Simulation summary

crystal & symmetry & functional & result \\
\hline
Hf3 N1 Zn1 & C2/m & DFT (r2SCAN) & V/N 16 A^3/atom \\
C₁₃H₁₄ClNO₂S₂ & P2₁ & r²SCAN+rVV10 & closest C–Cl contact distance 1.74 Å \\
C₃H₄N₃ORbS₃ & P-1 & r²SCAN+rVV10 & number of electrons in occupied 2p states per N atom 3.6; band center ε_2p − E_VBM of occupied N states -5.94 eV; number of electrons in occupied 1s states per H atom 0.4; band center ε_1s − E_VBM of occupied H states -8.03 eV; number of electrons in occupied 3p states per S atom 4.4; band center ε_3p − E_VBM of occupied S states -1.59 eV \\
C₈H₃₀N₄O₁₂P₄ & P-1 & r²SCAN+rVV10 & closest H–O contact distance 1.00 Å; closest H–N contact distance 1.03 Å; closest C–H contact distance 1.09 Å; closest C–N contact distance 1.48 Å; closest P–O contact distance 1.50 Å \\
Cd1 Ce1 K2 O4 & P2/m & DFT (r2SCAN) & b-axis electron effective mass 11 m_e \\
Al3 Ge1 Pt4 Sr2 & P-4m2 & DFT (r2SCAN) & D(EF) with spin-orbit interaction 0.48 per eV per atom \\
Br2 Gd2 Ge1 & P-3m1 & r²SCAN+rVV10 shifted to the HSE06 gap & ordinary index no at 589 nm (E ⊥ c) 2.04; n (E ∥ c, λ = 589 nm) 3.27 \\
CaRe₃(OH)₃S₄·3H₂O & P-3 & r²SCAN+rVV10 & hole effective mass in the ab plane 11 m_e; hole effective mass along the c axis 16 m_e \\
Ag2 Au7 Cu2 & Imm2 & DFT (r2SCAN) & mean Bader charge on copper atoms 0.39 e; mean Bader charge on silver atoms 0.25 e; mean Bader charge on gold atoms -0.18 e \\
Sr2ZnSi3 & Fmmm & DFT (r2SCAN) & elastic shear modulus 48.4 GPa; Young's modulus (Y) 115 GPa; Poisson ratio (ν) 0.19; ρ_calc 3.89 g/cm³; bulk modulus under hydrostatic loading 60.1 GPa; A^U 0.23 \\
Ag1 Al6 Zn5 & Cmmm & DFT (r2SCAN) & worst-axis resistivity scaling figure of merit ρ0 × λ 8.00 ×10⁻¹⁶ Ω m² \\
Al5 Ge1 Sr5 & P-6m2 & DFT (r2SCAN) & average interband ε₂ between 800 and 2500 nm 24 \\